Formula, Case, Theory, Remark, Result
Zn at the Σ3 (111)[1-10] symmetric tilt grain boundary in bcc Mo, one solute atom per 0.69 nm², DFT (PBEsol), only its sign in r2SCAN was checked against measurements, "Rice-Wang ΔW_sep per solute, most favorable free-surface site on either side of the fracture (< 0 embrittling) -0.82 eV"
Mo substituting for Ru at the Σ3 (112)[1-10] symmetric tilt grain boundary in CsCl-type RuAl, one solute atom per 0.87 nm², RPBE, not checked against measurements, "Rice-Wang ΔW_sep per solute, most favorable free-surface site on either side of the fracture (< 0 embrittling) -0.71 eV"
C on a Si site at the Σ5 (310)[001] symmetric tilt grain boundary of CaF2-type CoSi2, one solute per 0.89 nm² of boundary area, DFT (PBEsol), not checked against measurements; the fracture surfaces are metastable, "solute-induced change in the work of separation per solute atom in the Rice-Wang model, solute staying where cleavage leaves it (negative = embrittling) 0.07 eV"
Al substituting for Ti at the (113) twin boundary in C54 TiSi2, "one solute atom per 0.72 nm², with a the shortest axis and c the longest", RPBE, not checked against measurements; the fracture surfaces are metastable, "Rice-Wang ΔW_sep per solute, most favorable free-surface site on either side of the fracture (< 0 embrittling) -0.96 eV"
Ag substituting for Al at the Σ5 (210)[001] symmetric tilt grain boundary in L12 Al3Sc, one solute atom per 1.12 nm², RPBE, not checked against measurements, "Rice-Wang ΔW_sep per solute, most favorable free-surface site on either side of the fracture (< 0 embrittling) 0.23 eV"
interstitial C at the coincidence interface of B20 CoSi(001) with bcc Ta(110), "areal solute density 1/1.15 nm⁻², commensurate 6:15 surface cells, θ = 1°, ε(Ta) = 2.7%, -3.2%", DFT (PBEsol), "the same calculation in r2SCAN missed its lab check; an idealized interface, with no sites tried inside the Ta; the interface was relaxed in a higher electronic state; the conductor would break within itself first", "Δ(2γ_int) per solute atom in the Rice-Wang model, solute on the Ta fracture surface (negative = embrittling) -0.51 eV"
Mn at the Σ5 (310)[001] symmetric tilt grain boundary in fcc Cu, one solute atom per 0.81 nm², RPBE, only its sign in r2SCAN was checked against measurements, "solute-induced change in the work of separation per solute atom in the Rice-Wang model, solute staying where cleavage leaves it (negative = embrittling) 0.47 eV"
substitutional Cu on the Al site at the Σ3 (111)[1-10] symmetric tilt grain boundary of CsCl-type RhAl, one solute per 0.61 nm² of boundary area, DFT (PBEsol), not checked against measurements; the fracture surfaces are metastable, "Rice-Wang ΔW_sep per solute, most favorable free-surface site on either side of the fracture (< 0 embrittling) 0.60 eV"
Si segregant at the Ta-terminated Mo(110)/WC-type TaN(0001) coincidence interface, "Γ = 1/1.05 atoms/nm², 15:14 interface supercell, twisted by 0.4°, TaN lattice strained 1.4% and -0.7%", RPBE, "the same calculation in r2SCAN missed its lab check; an idealized interface, with no sites tried inside the TaN", "Δ(2γ_int) per solute atom in the Rice-Wang model, solute on the Mo fracture surface (negative = embrittling) -0.75 eV"
Cl substituting for Al at the coincidence interface of Al3Sc(111) with Si-terminated 3C-SiC(111), "Γ = 1/1.16 atoms/nm², 4:13 interface supercell, twisted by 13.9°, SiC lattice strained 4.1% and 4.1%", DFT (PBEsol), "the same calculation in r2SCAN missed its lab check; an idealized interface, with no sites tried inside the SiC; the conductor would break within itself first", "free-surface minus interface segregation energy per solute atom (Rice-Wang, negative = embrittling), with the solute on the Al3Sc fracture surface -1.49 eV"
Si occupying Al sites at the coincidence-lattice interface of RuAl(110) against Ta-terminated TaN(0001) (WC structure), "Γ = 1/1.51 atoms/nm², 6:10 interface supercell, twisted by 24.7°, TaN lattice strained 1.6% and -0.5%", DFT (r2SCAN), "this method missed its lab check; an idealized interface, with no sites tried inside the TaN; the host has moments that may be an artifact; may not be fully relaxed; the conductor would break within itself first", "free-surface minus interface segregation energy per solute atom (Rice-Wang, negative = embrittling), with the solute on the TaN fracture surface 3.09 eV; solute effect on work of separation, ΔW_sep per unit area, solute on the TaN cleavage surface 0.33 J/m2"
P substituting for Co at the coincidence interface of Si-terminated CoSi2(111) with β-Si3N4(0001), "one solute atom per 0.49 nm², matched at 4:1 surface cells, rotated by 0°, Si3N4 strained by -1.2% and -1.2%", DFT (r2SCAN), "this method missed its lab check; an idealized interface, with no sites tried inside the Si3N4; the fracture surfaces are metastable", "free-surface minus interface segregation energy per solute atom (Rice-Wang, negative = embrittling), with the solute on the CoSi2 fracture surface -0.37 eV; solute effect on work of separation, ΔW_sep per unit area, solute on the CoSi2 cleavage surface -0.12 J/m2"